According to DD-PBE0 on HSE06 geometries, Si on Al's site next to Zr on Al's site in wurtzite AlN [P63mc] (charge 0, spin 1, about C1 symmetry, nucleus: Al with 4 N at 1.89 to 1.94 Å, 2.8 Å from the atom with the most spin) has an e²qQ/h of ²⁷Al of 3.74 MHz and a spin density integrated over the atom's Voronoi cell of 0.121 electrons.